| formula | symmetry | case | theory | result |
|---|---|---|---|---|
| Zn₂Cd₄SeTe₅ | P3m1 | -3% (0001) biaxial strain | CHGNet 0.3.0 (machine-learned potential) | volume 32.1 Å³/atom |
| ordered Zn₀.₂₅Hg₀.₇₅Se₀.₅Te₀.₅ | Cmm2 | using the CdHg₃Se₂Te₂ cell parameters | DFT (PBEsol) | mean distance to the nearest neighbour 2.642 Å; mean distance from the Zn site to its 4 nearest neighbours 2.602 Å |
| Sn₃Se₄TeS | Cm | - | vdW-DF3-opt2 | volume 26.6 Å³/atom |
| AlPd₂ | I4/mmm | using the AlAu₂ cell parameters | HISS | lowest optical phonon at the zone centre (negative if imaginary) 92.93 cm⁻¹ |